First-principles data

When HfK4O4 (space group No. 2) is calculated with DFT-r2SCAN, the mn* at 26° to the bc-plane normal is 0.50 m₀, the conduction-band effective mass 21° off the ac-plane normal is 0.54 m₀ and the me* (4° from [101]) is 0.58 m₀.
We ran r2SCAN+U on CoCaSi4O10 (space group No. 68) and found that its c-axis electron effective mass is 2.2 m₀, its conduction-band effective mass along a is 2.6 m₀ and its b-axis electron effective mass is 4.3 m₀.
We ran r2SCAN+rVV10 on AcBa2KS4 (space group No. 10) and found that its b-axis electron effective mass is 0.35 m₀, its [101]-direction electron mass is 0.36 m₀ and its [10−1]-direction electron mass is 2.6 m₀.
When C6H12CoN8O8 (space group No. 2) is calculated with r2SCAN+rVV10, the electron effective mass at 13° from the b axis is 36 m₀.
When CrRb2Cl4 (space group No. 64) is calculated with r2SCAN+U+rVV10, the c-axis electron effective mass is 1.1 m₀, the b-axis electron effective mass is 1.2 m₀ and the conduction-band effective mass along a is 6.5 m₀.
We ran r2SCAN+rVV10 on BaGeF4 (space group No. 129) and found that its electron mass m* in the basal (ab) plane is 0.50 m₀ and its c-axis electron effective mass is 12 m₀.
We ran DFT-r2SCAN on Ca2AgGaF8 (space group Cmmm) and found that its conduction-band effective mass along a is 0.57 m₀, its c-axis electron effective mass is 0.63 m₀ and its b-axis electron effective mass is 0.68 m₀.
When La5Mo4O16 (space group P1) is calculated with r2SCAN+U, the electron m* at 16° relative to the c axis is 8.3 m₀, the me* (22° from [1−10]) is 21 m₀ and the me* (16° from [110]) is 22 m₀.
We ran DFT-r2SCAN on NbLiO2 (space group No. 160) and found that its electron mass m* in the basal (ab) plane is 2.4 m₀ and its c-axis electron effective mass is 5.3 m₀.
When RuAuF6 (space group No. 148) is calculated with DFT-r2SCAN, the electron mass m* in the basal (ab) plane is 2.6 m₀ and the c-axis electron effective mass is 2.2 m₀.
We ran r2SCAN+rVV10 on Rb3Cd2Br7 (space group I4/mmm) and found that its electron mass m* in the basal (ab) plane is 0.29 m₀ and its c-axis electron effective mass is 1.5 m₀.
We ran r2SCAN+rVV10 on Sn2PuNaBr8 (space group No. 2) and found that its [1−10]-direction electron mass is 4.1 m₀ and its me* (3° from [110]) is 45 m₀.
We ran r2SCAN+rVV10 on Ba3GeS5 (space group No. 62) and found that its b-axis electron effective mass is 0.50 m₀, its c-axis electron effective mass is 1.2 m₀ and its conduction-band effective mass along a is 1.9 m₀.
When BeRb2H4 (space group No. 62) is calculated with DFT-r2SCAN, the b-axis electron effective mass is 0.59 m₀, the conduction-band effective mass along a is 0.65 m₀ and the c-axis electron effective mass is 1.8 m₀.
We ran r2SCAN+U on NiTlTeO6 (space group No. 102) and found that its electron mass m* in the basal (ab) plane is 4.6 m₀ and its c-axis electron effective mass is 4.5 m₀.
When MgIn2S4 (space group P-1) is calculated with r2SCAN+rVV10, the electron effective mass at 4° from the b axis is 0.22 m₀, the me* (21° from [10−1]) is 0.24 m₀ and the me* (15° from [101]) is 0.25 m₀.